Calculated properties

Crystal & Space group & System & Functional & Remark & Result \\
\hline
Cu₂Al₂SeS₃ & C2 & (101) surface & DFT-r2SCAN & - & surface energy 0.64 J/m2 \\
spinel HgAl₂S₄ & - & - & derived from r2SCAN and from the RPA on formation and cohesion (on r2SCAN's orbitals) & - & excess of the RPA's formation energy over the functional's -0.09 eV per atom \\
Cu₃Ti₃S₈ & R3̄m & - & DFT-r2SCAN & - & net moment 0.00 μB/atom \\
CsY₃Cu₂Te₆ & C2/m & - & a photovoltaic cell's simulation (drift-diffusion, with HSE06's gap and AMSET on r2SCAN's bands) & - & cell efficiency under the laser at 638 nm 18.6 %; fill factor under the laser at 638 nm 71 %; short-circuit current per watt under the laser at 638 nm 491 mA/W; open-circuit voltage under the laser at 638 nm 0.54 V \\
Ti₂Cu₃ & I4/mmm & - & DFT-r2SCAN & the magnetic order is undecided & largest atomic moment 0.48 μB; magnetisation 0.00 T; size of the spin polarisation at Fermi level 0.00 %; lead of parallel spins over the best other order -3 meV per magnetic atom \\
Ir₄Si₅ & P2₁/m & - & DFT-r2SCAN & - & volume 14.5 Å³/atom \\
ScZr & P6̄m2 & - & the RPA on the bulk modulus (on r2SCAN's orbitals) & - & bulk modulus by the RPA 77.5 GPa \\
orthorhombic SiP & Cmc2₁ & scheme: MBD, parts: layers & HSE06+TS (on r2SCAN+rVV10's structures) & - & exfoliation energy in HSE06+TS 21.6 meV/Å² \\
CuZnW₂O₈ & P1̄ & - & r2SCAN+U & - & density 7.86 g/cm³; energy above competing phases 8 meV/atom \\
Ta₆Cu₈Be₁₅ & Fm3̄m & - & DFT-r2SCAN & - & density 9.22 g/cm³; energy above competing phases -45 meV/atom; cohesive energy 4.92 eV/atom; states at Fermi level 0.19 per eV per atom \\
LaNb7O12 & P21/c & (011) surface & DFT-r2SCAN & - & surface energy 1.29 J/m2 \\
YCoSn & Pnma & (101) surface & DFT-r2SCAN & - & work function 3.35 eV \\
SrRuO₄ & I4₁/a & - & DFT-r2SCAN & - & density 4.80 g/cm³; energy above competing phases -2 meV/atom; cohesive energy 5.05 eV/atom \\
HfTa₂B₄ & Immm & (001) surface & DFT-r2SCAN & - & work function 4.07 eV \\
Cr₆O₁₁ & P1̄ & - & r2SCANh & - & computed band gap 0.00 eV \\
monoclinic FeGe & - & - & DFT-r2SCAN & - & energy of formation 0.03 eV/atom \\